First-principles data

## intermetallic PaNi₂OsBe₂ (041) surface (Cmmm), no spin
LDA results
surface energy: 2.63 J/m2

## Ti₃P (titanium phosphide) (P4₂/n), (101) surface
r2SCAN results
surface energy: 2.11 J/m2

## C15 Pt₂Er (210) surface
r2SCAN results
surface energy: 1.65 J/m2

## intermetallic ThNi₂RuBe₂ (001) surface (Cmmm), no spin
r2SCAN results
surface energy: 2.23 J/m2

## NaCl-type HgO (100) surface
r2SCAN+rVV10 results
surface energy: 0.75 J/m2

## Nb₂LuRb₂CsO₈ (01-12) surface (P-3m1)
r2SCAN results
surface energy: 0.45 J/m2

## Cr₅B₆ (chromium boride) (Cmmm), (151) surface, no spin
PBEsol results
surface energy: 3.12 J/m2

## Na₃CuTa₄O₁₂ (sodium copper tantalum oxide) (P-4m2), (100) surface
r2SCAN results
surface energy: 1.01 J/m2

## Y3NiRh2Al3 (P-62m), (21-30) surface, no spin
PBEsol results
surface energy: 1.59 J/m2

## TiRu₆Si₅ (titanium ruthenium silicide) (Cmmm), (100) surface
r2SCAN results
surface energy: 1.87 J/m2

## Cd₃GeO₅ (001) surface (P4/nmm)
r2SCAN results
surface energy: 1.12 J/m2

## Sc3P (Pnma), (201) surface
r2SCAN results
surface energy: 1.54 J/m2